Calculated properties

crystal; space group; system; functional; remark; result
Pb5Hf3Ti2O15; R3m; at 15 GPa; DFT-HSE06; -; computed band gap Eg 3.75 eV
ZrSi4C5; P3m1, no. 156; -; PET-MAD-S 1.6 (machine-learned potential); -; minimum optical phonon frequency ω_min at the Γ point (imaginary modes negative) 59.14 cm-1
LaCuSb; P63/mmc, no. 194; -; DFT-HSE06; -; DOS within ~0.4 eV of EF 0.144 states/eV per atom
Ti3NbCoAl5; P4mm, no. 99; -; PET-OMat-S (machine-learned potential); without LO-TO splitting; ω_max(Γ) 356 cm-1
Pu2C3-type Y2C3; -; uniaxial ε_[001] = +2.4%, ε⊥ = 0; DFT-PBEsol; -; "DOS within ~0.4 eV of EF 0.360 states/eV per atom; energy difference ΔE with respect to the unstrained lattice 5.139 meV per atom; uniaxial stress σ (positive in tension) 5.930 GPa"
Ir7Ga; Fm-3m; -; DFT-r2SCAN; -; DOS within ~0.2 eV of EF 0.740 states/eV per atom
Sn2Cd3SeTe4; Cm, no. 8; -; v2-sregTM; -; harmonic mean of the directional hole effective masses 0.592 m_e
MgZr3Ir2NiGa2; Amm2, no. 38; -; PBEsol+DMFT; -; "largest persistent d-electron local moment in the paramagnet 0.035 μ_B; largest unscreened (instantaneous) d-shell local moment 0.962 μ_B; quasiparticle mass enhancement 1/Z 1.028"